| crystal | system | functional | remark | energy of the heaped or upright form less the flat-lying form [eV] |
|---|---|---|---|---|
| tantalum cluster (n = 5) on a bare TiN(100) substrate | no chemical reaction with the support | RPBE | the same calculation in r2SCAN+rVV10 missed its lab check; the program warned about an electronic state | -0.44 |
| silver cluster (n = 6) on a bare TaC(100) substrate | no chemical reaction with the support | RPBE | the same calculation in r2SCAN+rVV10 missed its lab check | 0.09 |